First-principles data

PET-OMat-S (machine-learned potential) predicts that Zr3AlC (space group Pm-3m) has an energy of formation of -0.56 eV/atom.

r²SCAN gives HfZrTiAlN (space group Amm2) (1 + 1 superlattice) an energy of formation of -1.06 eV/atom.

LDA predicts that MnVFeSi (space group F-43m) (1 + 1 superlattice) (remark: not the ground state) has an energy of formation of -0.29 eV/atom.

r²SCAN predicts that VMoGe4 (space group Cmmm) (1 + 1 superlattice) has an energy of formation of -0.09 eV/atom.

HSE06 gives Mg4Ru2CuAg (space group P4/mmm) (1 + 1 superlattice) an energy of formation of -0.07 eV/atom.

r2SCAN+D3(BJ) gives In2Ga2AsPSb2 (space group P2) (1 + 1 superlattice) (remark: doubtful: it includes the strain energy of another functional's geometry) an energy of formation of -0.25 eV/atom.

PET-OMat-S (machine-learned potential) gives Au6CuPdIn2 (space group P3m1) (2 + 2 superlattice) an energy of formation of -0.07 eV/atom.

PBEsol gives Sc4Os3Ru3Co2 (space group R-3m) (2 + 2 superlattice) an energy of formation of -0.35 eV/atom.